[r2SCAN+D3(BJ)] C18H16N2O4 (P-1), under biaxial strain of -3% in the (100) plane, other dimensions fixed: theoretical Eg = 2.70 eV
[PBEsol] Ag3 Au2 Co1 Sn8 (Pm): theoretical Eg = 0.00 eV
[rSCAN] Ag1 Hf1 Pd1 (I4mm): theoretical Eg = 0.00 eV
[HSE06] plutonium trifluoride (PuF3) (P63/mmc), +1.6% [11-20] uniaxial strain: theoretical Eg = 3.72 eV
[PBEsol] Hf2Mo3Fe (R-3m): theoretical Eg = 0.00 eV
[BEEF-vdW] Al1 As1 In2 P2 (P3m1): theoretical Eg = 0.40 eV
[WC] Cd2 Mg1 Te3 (C2): theoretical Eg = 0.62 eV
[r2SCAN+rVV10] Au3Sn (I4/mmm): theoretical Eg = 0.00 eV
[r2SCAN] Au1 K1 Se2 Te1 (C2/c): theoretical Eg = 1.27 eV
[LDA] rutile WO2 (P42/mnm), at 3 GPa: theoretical Eg = 0.00 eV
[BLYP] C1 Mo1 Si1 Ti1 (R3m): theoretical Eg = 0.00 eV
[HSE06] Ag1 Sn1 Zr6 (Pm-3): theoretical Eg = 0.00 eV